{"formula": "Ni3SnP4O16", "sg": "No. 6", "xc": "r2SCAN+U", "log moment slope with log volume": 0.86, "hydrostatic bulk modulus [GPa]": 63.6}
{"formula": "Rb2KYF6", "sg": "Fm-3m", "xc": "r2SCAN shifted to the HSE06 gap", "onset of direct absorption at 10 per μm [eV]": 9.34, "direct absorption at 589 nm [per μm]": 0.00, "efficiency of an ideal solar cell 0.5 μm thick by direct absorption [%]": 0.0}
{"formula": "VTa2O6", "sg": "No. 162", "xc": "r2SCAN+U", "electron mass (in the ab plane) [m_e]": 3.5, "electron mass (along c) [m_e]": 5.6}
{"formula": "Al2Ag4Y3", "sg": "No. 12", "xc": "DFT (r2SCAN)", "field gradient Vzz (Al) [×10²¹ V/m²]": 3.12, "field gradient's asymmetry (Al)": 0.34, "quadrupole coupling size (Al) [MHz]": 11.1, "highest NQR line (Al) [MHz]": 3.25}
{"formula": "Al7Ga4Zn", "sg": "No. 164", "xc": "DFT (r2SCAN)", "plasma frequency [eV]": 10.33, "rms Fermi velocity [×10⁵ m/s]": 13.5, "resistivity times mean free path [×10⁻¹⁶ Ω m²]": 6.58, "lowest plasma frequency [eV]": 10.21, "highest plasma frequency [eV]": 10.39, "resistivity times mean free path along best axis [×10⁻¹⁶ Ω m²]": 6.35}
{"formula": "InPd2Np2", "sg": "No. 127", "xc": "DFT (r2SCAN)", "sizes of spin moments (with spin-orbit coupling, Np) [μB]": 3.49}
{"formula": "MoNd2C2", "sg": "No. 136", "xc": "DFT (r2SCAN)", "volume [Å³/atom]": 18}
{"formula": "Pd6Bi2Te", "sg": "Immm", "xc": "hybrid DFT (HSE06)", "theoretical band gap with spin-orbit coupling [eV]": 0.00}
{"formula": "AgCoF5", "sg": "C2/c", "xc": "r2SCAN+U", "distance to the next valence band of its spin [eV]": 0.42}
{"formula": "IrFeSr4O8", "sg": "No. 65", "xc": "hybrid DFT (HSE06)", "theoretical band gap [eV]": 0.7}
{"formula": "MgCaRb2Sb2", "sg": "No. 115", "xc": "r2SCAN+rVV10", "volume [Å³/atom]": 37}
{"formula": "Ru3FeSi2", "sg": "No. 123", "xc": "DFT (r2SCAN)", "colour CIELAB (L*)": 76, "colour CIELAB (a*)": -2, "colour CIELAB (b*)": 2, "colour CIELAB (C*)": 3}
{"formula": "ZnAu8Ni2", "sg": "No. 12", "xc": "DFT (r2SCAN)", "states at Fermi level with spin-orbit coupling [per eV per atom]": 0.45}
{"formula": "Zn6CuIr", "sg": "No. 25", "xc": "DFT (r2SCAN)", "nearest neighbours (Cu–Zn) [Å]": 2.59, "nearest neighbours (Zn–Zn) [Å]": 2.59, "nearest neighbours (Ir–Zn) [Å]": 2.62}
{"formula": "Ga3NiSr", "sg": "No. 63", "xc": "DFT (r2SCAN)", "volume [Å³/atom]": 19}
{"formula": "GaPtRh4", "sg": "No. 65", "xc": "DFT (r2SCAN)", "states at the Fermi level [per eV per atom]": 1.05}